HSE06+D3(BJ) run on Te2O3F2 (P-1), +2% biaxial strain in the (001) plane finished: lowest optical phonon at the zone centre (negative if imaginary) = 76.17 cm⁻¹
r2SCAN meta-GGA run on intermetallic ReRh2 (#63), +1% biaxial strain in the (010) plane finished: lattice constant a = 2.730 Å, lattice constant b = 14.10 Å, lattice constant c = 4.384 Å, density = 15.43 g/cm³, mean distance to the nearest neighbour = 2.670 Å, shortest distance from Re to its first shell of neighbours = 2.675 Å